Computed values

formula	symmetry	case	theory	net spin moment [μB/atom]
RuCoPdNi	Pmmm	+3% biaxial strain in the (001) plane, other dimensions held	PBE	1.16
Fe3NiB4	Pmn21	+1.5% biaxial strain in the (100) plane	PBEsol	0.31
LuFe6Ge3Si3	P-6m2	+1.6% uniaxial strain along [0001]	vdW-DF-C09	0.57
AlBr2Pd3Ti2	I-4m2, no. 119	cell parameters taken from Ti2Pd3AlI2	r2SCAN+rVV10	0.26